monoclinic Cu4GaO8Y3 (C2/m) by r²SCAN -> mean distance from Y to its 6 nearest neighbours 2.264 Å, mean distance from Ga to its 6 nearest neighbours 2.086 Å
orthorhombic Sb3Sc3TeY (Amm2) by r²SCAN -> mean distance from Y to its 6 nearest neighbours 3.045 Å
monoclinic LaMo2N6Y (Pm) by HSE06 -> mean distance from Y to its 6 nearest neighbours 2.395 Å, mean distance from La to its 6 nearest neighbours 2.471 Å
orthorhombic Bi4La3SbY2 (Imm2) by r²SCAN -> mean distance from Y to its 6 nearest neighbours 3.224 Å
monoclinic In2LuN10Sc4Y3 (C2) by HSE06 -> mean distance from Y to its 6 nearest neighbours 2.365 Å, mean distance from Lu to its 6 nearest neighbours 2.366 Å
Y6AsS5 (C2/m) by r²SCAN -> mean distance from Y to its 6 nearest neighbours 2.790 Å